formula & system & functional & remark & isotropic ¹¹⁹Sn hyperfine coupling constant A_iso [MHz] & anisotropic ¹¹⁹Sn hyperfine coupling constant b (A∥ = a + 2b) [MHz] \\
\hline
tetragonal rutile tin dioxide & Cr_Sn defect, charge +1, spin 1/2, about D2h symmetry, nucleus: Sn with 6 O at 2.04 to 2.12 Å, 3.17 Å from the atom with the most spin, mean of 2 alike & PBEsol on HSE06 geometries & the ground state is unsure; the isotropic part lacks core polarization & -675 & -13.3 \\